Computed values

We ran r2SCAN on hexagonal Ca-La-Ag compound Ca2LaAg6 (P6/mmm, no. 191) and found that its L* value is 85, its CIELAB a* is 1, its b* is 8 and its chroma C* is 8.

We ran r2SCAN on tetragonal barium rhodium palladium antimonide BaRhPdSb2 (P4/nmm, no. 129) and found that its L* value is 71, its CIELAB a* is 6, its b* is 6 and its chroma C* is 9.